crystal, symmetry, system, functional, remark, result
Co2Se3(0001), "R-3c, No. 167", 5.2 Å thin film, LDA, doubtful, work function 5.38 eV
FeCoNi3, I4mm, "(110) surface, 6.9 Å film", PBEsol, -, surface energy 2.74 J/m²
KAcSeTe, "R3m, No. 160", "neutral Se-on-Te antisite, vs. pure elements, 28 atoms/cell", PBEsol, -, formation energy -0.64 eV
HfZr2TaSe8, P2/m, -, r2SCAN+rVV10, -, density of states within about 0.4 eV of the Fermi level 0.300 states/eV per atom
Ca2NCl(11-20), "P63/mmc, No. 194", 9.0 Å thin film, r2SCAN+D3(BJ), doubtful: the result may owe much to the strain of another method's geometry, electron affinity 1.65 eV
Sc6BSe5, "C2/m, No. 12", -, r2SCAN+D3(BJ)-ATM, -, density of states within about 0.4 eV of the Fermi level 0.426 states/eV per atom
W2MoS4Te2, Cm, -, r2SCAN+rVV10, -, hole mass (harmonic mean over directions) 0.903 m_e
W2TiMoTe8, "P-6m2, No. 187", "neutral Mo-on-Te antisite (site 2 of 4), vs. pure elements, 36 atoms/cell", rVV10, -, formation energy 3.35 eV
Y3Ni2AuIn3, "P31m, No. 157", "Y-site Sc, substitution level 1/9", r2SCAN, -, lattice constant a 7.547 Å; lattice constant c 3.805 Å; mean distance from the doped site to its 11 nearest neighbours 3.067 Å; change in volume per atom -1.278 %
VTiTaO6, "P42nm, No. 102", "neutral vanadium-on-Ti antisite, vs. pure elements, 36 atoms/cell", r2SCAN, -, formation energy 2.19 eV
BiAsSe, "C2/m, No. 12", -, rev-vdW-DF2, -, volume 27.9 Å³ per atom
Pd5Sn, "R32, No. 155", "Pd-site Au (next to 10 Pd and 2 Sn), substitution level 1/20", r2SCAN+SOC, doubtful: it includes the strain energy of another functional's geometry, substitution energy 0.07 eV
Zr8C3N2(110), "C2/m, No. 12", 5.6 Å thin film, HSE06, doubtful: it includes the strain energy of another functional's geometry, surface energy 2.21 J/m²
LaTiSb2, "P4/nmm, No. 129", -, r2SCAN, -, lattice constant a 4.305 Å; lattice constant c 11.53 Å; density 6.690 g/cm³; mean distance to the nearest neighbour 3.009 Å; shortest distance between two atoms 2.833 Å
TaW3, -, "(010)-oriented film, ~9 Å thick ({110} of the parent cubic lattice), outermost Ta replaced by Nb", PBEsol, -, work function 4.69 eV
Sn5Te7, "P-3m1, No. 164", "Sn-site Sb (site 3 of 3), 5% Sb substitution", r2SCAN+rVV10, -, density of states within about 0.4 eV of the Fermi level 0.491 states/eV per atom